An O atom (neighbours Zn at 1.94 Å (which has 3 O), Zn at 2.06 Å (3 O), In at 2.20 Å (5 O), In at 2.21 Å (5 O); 2.78 Å from the defect) at an O vacancy (charge +2; the missing O was bonded to 1 In and 3 Zn; nearest metals In at 2.0 Å, Zn at 2.0 Å, Zn at 2.3 Å, Zn at 3.1 Å and Zn at 3.2 Å) in amorphous InGaZnO4 with a low mass density of 4.75 g cm⁻³ (broadened by 1 eV, energy scale aligned to the experimental peak of ZnO) was studied in LAK with a full core hole on r²SCAN geometries (remark: such values missed their lab check; a learned potential made the glass), where its photon energy at which the O K-edge absorption cross section first reaches 0.25 Mb equals 531.76 eV, its spectral centroid E_c of the oxygen K-edge absorption in the range 528 to 548 eV equals 538.24 eV, its energy of the 1st of 3 peaks in the oxygen K-edge X-ray absorption spectrum equals 533.3 eV, its absorption peak position E_peak at the O K edge (peak 2 of 3) equals 536.1 eV and its hν at O K-edge XAS peak 3 of 3 equals 544.1 eV.